Calculated properties

Task: estimate the G₀W₀@HSE06 with spin-orbit coupling result for HfSn (space group No. 198).
Answer: classification margin from one-shot GW 0.06 eV

Q: What does G₀W₀@HSE06 with spin-orbit coupling give for In<sub>2</sub>SnSe (space group No. 122) (start: HSE06)?
A: The classification margin from one-shot GW is 0.06 eV and the E<sub>inv</sub> (G0W0, negative for inverted bands) is 0.06 eV.

Q: What does G₀W₀@HSE06 with spin-orbit coupling give for In2GeS (space group P-4m2) (start: HSE06)?
A: The classification margin from one-shot GW is 0.57 eV and the E<sub>inv</sub> (G0W0, negative for inverted bands) is 0.57 eV.

Task: estimate the G₀W₀@HSE06 with spin-orbit coupling result for Hg<sub>2</sub>CdTeSe<sub>2</sub> (space group No. 119) (start: HSE06).
Answer: classification margin from one-shot GW 0.25 eV and E<sub>inv</sub> (G0W0, negative for inverted bands) 0.25 eV

Q: What does G₀W₀@HSE06 with spin-orbit coupling give for Mg<sub>7</sub>Au<sub>2</sub>Sn (space group No. 166) (start: HSE06)?
A: The classification margin from one-shot GW is 0.10 eV and the E<sub>inv</sub> (G0W0, negative for inverted bands) is -0.10 eV.

Q: What does G0W0's levels and their symmetry (from r²SCAN, with HSE06's spin-orbit coupling) give for Ca<sub>4</sub>Au<sub>3</sub>Sb (space group No. 139) (start: r²SCAN)?
A: The classification margin from one-shot GW is 0.70 eV and the E<sub>inv</sub> (G0W0, negative for inverted bands) is -1.07 eV.